First-principles data

Task: estimate the r2SCAN on HSE06 geometries result for the point defect Tc_Ge in rutile GeO2 [P42/mnm] (charge +1, spin 1, about C2h symmetry, nucleus: Ge with 6 O at 1.85 to 1.91 Å, 2.93 Å from the atom with the most spin, mean of 2 alike) (remark: the ground state is unsure; the isotropic part lacks core polarization).
Answer: ⁷³Ge isotropic HF parameter a -18.8 MHz and ⁷³Ge anisotropic hf coupling A_aniso (A∥ = A_iso + 2A_aniso) -0.50 MHz

Q: What does DD-PBE0 on HSE06 geometries give for the As_Ge–V_Ge center in alpha-Ge (at the measured lattice, charge 0, spin 1/2, about Cs symmetry, nucleus: Ge with 4 Ge at 2.44 to 2.48 Å, 2.48 Å from the atom with the most spin, mean of 2 alike) (remark: probably depends on the cell's size; sensitive to the k-mesh; rough, as it's sensitive to the k-mesh; the isotropic part lacks core polarization)?
A: The ⁷³Ge isotropic HF parameter a is -6.92 MHz and the ⁷³Ge anisotropic hf coupling A_aniso (A∥ = A_iso + 2A_aniso) is -2.09 MHz.

Q: What does DD-PBE0 on HSE06 geometries give for the Ga_Si–Ga_Si center in zinc-blende Si0.5Ge0.5 (an ordered alloy, charge -1, spin 1/2, about C2v symmetry, nucleus: Ge with 3 Si at 2.39 to 2.40 Å and 1 Ga at 2.45 Å, 3.92 Å from the atom with the most spin, mean of 2 alike) (remark: the cell is far too small for this state; the isotropic part lacks core polarization)?
A: The ⁷³Ge isotropic HF parameter a is -6.36 MHz and the ⁷³Ge anisotropic hf coupling A_aniso (A∥ = A_iso + 2A_aniso) is -2.94 MHz.